Simulation summary

## Al3Sc (space group #221), sulfur atoms randomly occupying aluminum lattice sites, concentration 4% on the aluminum sublattice, 2.9 per 100 sites overall
PBEsol results
typical S–S NN distance: 4.70 Å
typical shortest S–Sc distance for each S atom: 2.76 Å
typical shortest S–Al distance for each S atom: 2.57 Å
typical Sc–Sc NN distance: 4.04 Å
typical shortest Sc–Al distance for each Sc atom: 2.85 Å
typical Al–Al NN distance: 2.85 Å